DFT results

Crystal & System & Method & Remark & Distance from the attacked Si to the leaving C [Å] & Distance from the attacked Si to the molecule's N [Å] & Distance from the molecule's N to the transferred H [Å] & Distance from the leaving C to the transferred H [Å] \\
\hline
a-SiCN:H with 39 at.% H (modeled as Si$_{36}$N$_{22}$C$_{28}$H$_{54}$) & reaction Si-C + NH3 → Si-NH2 + H-C of one molecule with one Si-C bond, at one 1.85 Å bond picked as typical, with the attacked Si bonded to 1 N and 3 C, and the leaving C to 1 H and 3 Si at angles of 104°, 111° and 116° to the bond, with the molecule beside it, before it reacts & r2SCAN+rVV10 & the glass is a bond-switching model & 1.85 & 5.65 & 1.02 & 5.91 \\